DFT results

Q: What does r²SCAN give for Ni14CrGe [No. 123]?
A: The states at the Fermi level per eV per atom of its element (Cr 3d) is 0.96, the states at the Fermi level per eV per atom of its element (Ni 3d) is 1.05, the states at the Fermi level per eV per atom of its element (Ge 4s) is 0.037 and the states at the Fermi level per eV per atom of its element (Ge 4p) is 0.30.

Task: estimate the r²SCAN result for Rh2Ti [No. 62].
Answer: states at the Fermi level per eV per atom of its element (Ti 3d) 0.21 and states at the Fermi level per eV per atom of its element (Rh 4d) 0.52

Task: estimate the r²SCAN result for CuPd3Sr2Ge4 [No. 115].
Answer: states at the Fermi level per eV per atom of its element (Sr 4d) 0.45, states at the Fermi level per eV per atom of its element (Pd 4d) 0.37, states at the Fermi level per eV per atom of its element (Cu 3d) 0.15, states at the Fermi level per eV per atom of its element (Ge 4s) 0.051 and states at the Fermi level per eV per atom of its element (Ge 4p) 0.53

Q: What does r²SCAN give for Ga2InZn [No. 123]?
A: The states at the Fermi level per eV per atom of its element (Zn 3d) is 0.010, the states at the Fermi level per eV per atom of its element (In 5s) is 0.13, the states at the Fermi level per eV per atom of its element (In 5p) is 0.21, the states at the Fermi level per eV per atom of its element (Ga 4s) is 0.12 and the states at the Fermi level per eV per atom of its element (Ga 4p) is 0.30.

Q: What does r²SCAN give for Heusler InTiNi2?
A: The states at the Fermi level per eV per atom of its element (Ni 3d) is 0.80, the states at the Fermi level per eV per atom of its element (Ti 3d) is 1.31, the states at the Fermi level per eV per atom of its element (In 5s) is 0.024 and the states at the Fermi level per eV per atom of its element (In 5p) is 0.34.

Task: estimate the r²SCAN result for ordered YGe0.75Si0.25 [No. 25].
Answer: states at the Fermi level per eV per atom of its element (Y 4d) 0.66, states at the Fermi level per eV per atom of its element (Ge 4s) 0.005, states at the Fermi level per eV per atom of its element (Ge 4p) 0.17 and states at the Fermi level per eV per atom of its element (Si 3p) 0.17

Q: What does r²SCAN give for PdIr2Zr3 [No. 65]?
A: The states at the Fermi level per eV per atom of its element (Zr 4d) is 0.89, the states at the Fermi level per eV per atom of its element (Ir 5d) is 0.38 and the states at the Fermi level per eV per atom of its element (Pd 4d) is 0.36.

Task: estimate the r²SCAN result for AlZn3Zr3 [No. 44].
Answer: states at the Fermi level per eV per atom of its element (Zr 4d) 1.25, states at the Fermi level per eV per atom of its element (Zn 3d) 0.023 and states at the Fermi level per eV per atom of its element (Al 3p) 0.17

Q: What does r²SCAN give for CaCu5-type Fe5Y?
A: The states at the Fermi level per eV per atom of its element (Y 4d) is 0.53 and the states at the Fermi level per eV per atom of its element (Fe 3d) is 0.70.

Task: estimate the r²SCAN result for SrLaPt [P4/mmm].
Answer: states at the Fermi level per eV per atom of its element (Sr 4d) 0.48, states at the Fermi level per eV per atom of its element (La 5d) 0.99, states at the Fermi level per eV per atom of its element (La 4f) 0.096 and states at the Fermi level per eV per atom of its element (Pt 5d) 0.072

Task: estimate the r²SCAN result for SnIn3Pd4Ba2 [No. 115].
Answer: states at the Fermi level per eV per atom of its element (Ba 5d) 0.52, states at the Fermi level per eV per atom of its element (Pd 4d) 0.20, states at the Fermi level per eV per atom of its element (In 5s) 0.085, states at the Fermi level per eV per atom of its element (In 5p) 0.61, states at the Fermi level per eV per atom of its element (Sn 5s) 0.039 and states at the Fermi level per eV per atom of its element (Sn 5p) 0.68

Task: estimate the r²SCAN result for In3RhY4 [No. 123].
Answer: states at the Fermi level per eV per atom of its element (Y 4d) 0.51, states at the Fermi level per eV per atom of its element (Rh 4d) 0.70, states at the Fermi level per eV per atom of its element (In 5s) 0.039 and states at the Fermi level per eV per atom of its element (In 5p) 0.26

Task: estimate the r²SCAN result for NiMgLa [No. 189].
Answer: states at the Fermi level per eV per atom of its element (La 5d) 1.13, states at the Fermi level per eV per atom of its element (La 4f) 0.13 and states at the Fermi level per eV per atom of its element (Ni 3d) 0.37

Task: estimate the r²SCAN result for V6C2N [No. 164].
Answer: states at the Fermi level per eV per atom of its element (V 3d) 0.61, states at the Fermi level per eV per atom of its element (C 2p) 0.025 and states at the Fermi level per eV per atom of its element (N 2p) 0.026

Task: estimate the r²SCAN result for Pt5ZrSc4 [No. 123].
Answer: states at the Fermi level per eV per atom of its element (Sc 3d) 0.56, states at the Fermi level per eV per atom of its element (Zr 4d) 1.48 and states at the Fermi level per eV per atom of its element (Pt 5d) 0.29

Q: What does r²SCAN give for MoTa4 [No. 87]?
A: The states at the Fermi level per eV per atom of its element (Ta 5d) is 0.96 and the states at the Fermi level per eV per atom of its element (Mo 4d) is 0.51.

Q: What does r²SCAN give for GaZnAuSc [No. 216]?
A: The states at the Fermi level per eV per atom of its element (Sc 3d) is 0.44, the states at the Fermi level per eV per atom of its element (Au 5d) is 0.065, the states at the Fermi level per eV per atom of its element (Zn 3d) is 0.008, the states at the Fermi level per eV per atom of its element (Ga 4s) is 0.036 and the states at the Fermi level per eV per atom of its element (Ga 4p) is 0.27.

Task: estimate the r²SCAN result for Sn2PdBaGe [No. 107].
Answer: states at the Fermi level per eV per atom of its element (Ba 5d) 0.23, states at the Fermi level per eV per atom of its element (Pd 4d) 0.17, states at the Fermi level per eV per atom of its element (Sn 5s) 0.055, states at the Fermi level per eV per atom of its element (Sn 5p) 0.31, states at the Fermi level per eV per atom of its element (Ge 4s) 0.029 and states at the Fermi level per eV per atom of its element (Ge 4p) 0.36

Task: estimate the r²SCAN result for GaPtPdBa [No. 160].
Answer: states at the Fermi level per eV per atom of its element (Ba 5d) 0.43, states at the Fermi level per eV per atom of its element (Pd 4d) 0.20, states at the Fermi level per eV per atom of its element (Pt 5d) 0.22, states at the Fermi level per eV per atom of its element (Ga 4s) 0.061 and states at the Fermi level per eV per atom of its element (Ga 4p) 0.48

Q: What does r²SCAN give for Y2ScAuO [P4/mmm]?
A: The states at the Fermi level per eV per atom of its element (Y 4d) is 1.04, the states at the Fermi level per eV per atom of its element (Sc 3d) is 1.28, the states at the Fermi level per eV per atom of its element (Au 5d) is 0.13 and the states at the Fermi level per eV per atom of its element (O 2p) is 0.018.

Task: estimate the r²SCAN result for TiY5As6 [No. 12].
Answer: states at the Fermi level per eV per atom of its element (Y 4d) 0.22, states at the Fermi level per eV per atom of its element (Ti 3d) 1.33, states at the Fermi level per eV per atom of its element (As 4s) 0.002 and states at the Fermi level per eV per atom of its element (As 4p) 0.075

Task: estimate the r²SCAN result for Zn8AgCu4 [No. 139].
Answer: states at the Fermi level per eV per atom of its element (Cu 3d) 0.051, states at the Fermi level per eV per atom of its element (Ag 4d) 0.027 and states at the Fermi level per eV per atom of its element (Zn 3d) 0.004

Task: estimate the r²SCAN result for HoCuSb2 [P4/nmm].
Answer: states at the Fermi level per eV per atom of its element (Ho 5d) 0.24, states at the Fermi level per eV per atom of its element (Cu 3d) 0.095, states at the Fermi level per eV per atom of its element (Sb 5s) 0.029 and states at the Fermi level per eV per atom of its element (Sb 5p) 0.36

Q: What does r2SCAN+rVV10 give for Ta3Te4Se2 [No. 12]?
A: The states at the Fermi level per eV per atom of its element (Ta 5d) is 0.62, the states at the Fermi level per eV per atom of its element (Te 5s) is 0.009, the states at the Fermi level per eV per atom of its element (Te 5p) is 0.22 and the states at the Fermi level per eV per atom of its element (Se 4p) is 0.12.